First-principles data

At the DFT-r2SCAN level, Y5PSe4 (I4/mmm) shows a unscreened plasma energy of free electrons of 4.64 eV, a least unscreened plasma energy over polarisations of 3.19 eV, a lowest plasmon of 2.26 eV, a width of clear window above plasmon of 0.00 eV, a plasmonic quality −ε1/ε2 at 633 nm of 0.71 and a sunlight absorbed by an opaque piece of 44 %. According to DFT-r2SCAN, Sr4HgTl3 (I4/mmm) has a unscreened plasma energy of free electrons of 4.54 eV, a least unscreened plasma energy over polarisations of 4.34 eV, a lowest plasmon of 6.91 eV, a plasmonic quality −ε1/ε2 at 633 nm of 1.4, a sunlight absorbed by an opaque piece of 30 % and a daylight through a 10 nm film of 46 %. At the DFT-r2SCAN level, SrPdGa (P21/c) shows a unscreened plasma energy of free electrons of 2.29 eV, a least unscreened plasma energy over polarisations of 2.10 eV, a lowest plasmon of 11.53 eV, a plasmonic quality −ε1/ε2 at 633 nm of 0.55, a sunlight absorbed by an opaque piece of 40 % and a daylight through a 10 nm film of 36 %. At the DFT-r2SCAN level, tetragonal Ti2IrPt (P4/mmm) shows a unscreened plasma energy of free electrons of 5.27 eV, a least unscreened plasma energy over polarisations of 5.18 eV, a lowest plasmon of 12.47 eV, a sunlight absorbed by an opaque piece of 41 %, a daylight through a 10 nm film of 17 % and a width of hyperbolic range of 0.00 eV. According to DFT-r2SCAN, ZrPd6Cu (P4/mmm) has a unscreened plasma energy of free electrons of 4.33 eV, a least unscreened plasma energy over polarisations of 3.92 eV, a lowest plasmon of 9.27 eV, a sunlight absorbed by an opaque piece of 41 %, a daylight through a 10 nm film of 15 % and a width of hyperbolic range of 0.00 eV. According to DFT-r2SCAN, tetragonal Hf3Pd5 (P4/mmm) has a unscreened plasma energy of free electrons of 4.35 eV, a least unscreened plasma energy over polarisations of 3.41 eV, a lowest plasmon of 11.41 eV, a sunlight absorbed by an opaque piece of 49 %, a daylight through a 10 nm film of 45 % and a width of hyperbolic range of 0.00 eV. At the DFT-r2SCAN level, monoclinic LaMgSi (C2/m) shows a unscreened plasma energy of free electrons of 2.23 eV, a least unscreened plasma energy over polarisations of 1.66 eV, a lowest plasmon of 12.81 eV, a sunlight absorbed by an opaque piece of 47 %, a daylight through a 10 nm film of 24 % and a width of hyperbolic range of 0.00 eV. According to DFT-r2SCAN, Li7Sn3 (P21/m) has a unscreened plasma energy of free electrons of 3.30 eV, a least unscreened plasma energy over polarisations of 2.63 eV, a lowest plasmon of 12.69 eV, a sunlight absorbed by an opaque piece of 52 %, a daylight through a 10 nm film of 30 % and a width of hyperbolic range of 0.00 eV.